silicon-I, nitrogen–vacancy pair, charge 0, Cs symmetry, local vibrational mode: the 2nd highest of 2 by r2SCAN meta-GGA → ν_harm 669 cm-1, vibrational wavenumber in the harmonic approximation using a cell with 64 sites and a single k point 660 cm-1, harmonic LVM frequency (defect nitrogen as ¹⁵N instead of ¹⁴N) 651 cm-1, harmonic wavenumber for ²⁸Si → ³⁰Si substitution at a site 1.84 Å from the N atom of the defect 666 cm-1
amorphous SiO₂ with 4.1 OH/nm², loss peak (mostly the O-H stretch of OH bonded to Si; the lower in wavenumber of 2 such) in the infrared difference spectrum (after less before, reacting groups only, field normal to the surface, 20 cm-1 line width) of the step O-H* + SiPh(OMe)3 → O-SiPh(OMe)2* + MeOH, 1.5 nm² cell by r2SCAN+rVV10 (remark: such values missed their lab check in r2SCAN+rVV10; one small patch, and a learned potential made the glass; the product may have lower forms) → ν̃_harm 3832 cm-1